Task: estimate the DFT (PBEsol) result for the (202̄3) symmetric tilt boundary about the [12̄10] axis in hexagonal close-packed Hf (remark: the same calculation in r2SCAN missed its lab check).
Answer: grain boundary energy 0.742 J m-2

Task: estimate the HSE06 ΔSCF on r2SCAN geometries result for the nearest metal to an H on metal at an O vacancy holding one H (charge +1) in low-density amorphous InGaZnO₄ (5.53 g/cm³) (remark: not checked against measurements; a learned potential made the glass; without the cell's charged background, about 0.2 eV higher per unit of positive charge; some sites include a lasting rearrangement of the glass).
Answer: Ga 2p BE shift vs. the defect-free film's Ga mean (average of 14 Ga sites) 0.22 eV, Ga 2p CLS (min. of 14 Ga sites, site BE minus average Ga BE in the defect-free film) -0.35 eV, E_b(Ga 2p, highest of 14 Ga sites) − E_b(Ga 2p, defect-free film mean) 0.92 eV, Ga 2p core-level shift (CLS) from the mean Ga 2p binding energy of the defect-free film, averaged over the 11 sites with 3 O and 1 H nearest neighbours 0.24 eV, Ga 2p core-level shift (CLS) from the mean Ga 2p binding energy of the defect-free film, averaged over the 3 sites with 4 O and 1 H nearest neighbours 0.16 eV and Zn 2p BE shift vs. the defect-free film's Zn mean (average of 4 Zn sites) 0.63 eV

Task: estimate the ωB97X-D3(BJ) result for gaseous InMe(OH)2 (name: dihydroxo(methyl)indium).
Answer: ZPE 1.686 eV

Q: What does DFT (PBEsol) give for interstitial C at the coincidence interface of C54 TiSi2(001) with Ta-terminated WC-type TaN(0001) (1.38 nm² per solute atom, 7:19 coincidence of surface unit cells, 4.2° in-plane rotation, strain in TaN of -1.2% and -1.8%, a-axis shortest and c-axis longest) (remark: the same calculation in r2SCAN missed its lab check; an idealized interface, with no sites tried inside the TaN; the conductor would break within itself first)?
A: The ΔW_sep per solute atom (Rice-Wang), solute on the TaN fracture surface, negative for embrittlement is 0.19 eV.

Task: estimate the HSE06 ΔSCF on r2SCAN geometries result for an O atom (neighbours Zn at 1.88 Å (which has 3 O), In at 2.16 Å (5 O), In at 2.23 Å (6 O), In at 2.51 Å (6 O); 2.62 Å from the defect) at an O vacancy (charge +2; the missing O was bonded to 2 In and 2 Zn; nearest metals In at 2.2 Å, Zn at 2.3 Å, Zn at 2.4 Å, In at 2.6 Å and Zn at 3.4 Å) in non-crystalline In-Zn oxide of metal composition In:Zn = 1:2 (remark: not checked against measurements; a learned potential made the glass; includes a lasting rearrangement of the glass; without the cell's charged background, about 0.2 eV higher per unit of positive charge).
Answer: O 1s core-level shift (CLS) from the mean O binding energy in the pristine film 0.39 eV

Q: What does rev-vdW-DF2//r2SCAN+rVV10 give for the reaction Ru(chd)(CO)2* + H2 → Ru(chd)(CO)(H2)* + CO (with the co-reactant's H-H bond parted) on amorphous Si3N4 with 4.3 NH2 and 4.3 NH per nm², carrying the product of Ru(chd)(CO)3 → Ru(chd)(CO)2* + CO (1.16 nm² cell) (remark: not checked against measurements; a lower path may exist; its edge-sharing tetrahedra may be unusually reactive; one patch of a glass that a learned potential made; the slab has a lower form)?
A: The activation energy from the adsorbed state is 1.89 eV and the transition-state energy relative to the separated reactants is 1.71 eV.

Q: What does r2SCAN ΔSCF on r2SCAN+rVV10 geometries give for a surface Ru atom (bonded to 6 Al and 4 Ru, and to Si of the adsorbate; 0.1 Å above the adsorbate-free surface's top heavy atom; one of 2 alike) beside intact adsorbed SiF2 on clean RuAl(110) (coverage 1.00 × 10¹⁴ cm⁻²) (remark: its lab check passed, but had no case like this; its calibration, in a metal, may not carry over)?
A: The Ru 3d5/2 core-level binding energy relative to E_F (calibrated against one experimental peak) is 278.74 eV.

Task: estimate the r2SCAN+rVV10//rev-vdW-DF2 result for a cyclopentadienyl adlayer on Si-terminated NiSi₂(111) (surface cell area 1.15 nm²) (remark: not checked against measurements; a forced packing, past saturation).
Answer: average formation energy per adsorbate at a coverage of 6.1 nm⁻², relative to gas-phase CH₄ and H₂ 6.96 eV